| formula | method | adsorption zero-point energy difference, adsorbed minus free state [eV] | net QTAIM charge on the adsorbate [e] | ΔΦ (after minus before adsorption) at one adsorbate per 1.37 nm² [eV] | top harmonic vibrational frequency of the adsorbed species [cm^-1] |
|---|---|---|---|---|---|
| AlI on Al-terminated γ-TiAl(110) | rev-vdW-DF2 | 0.04 | -0.35 | 0.26 | 407 |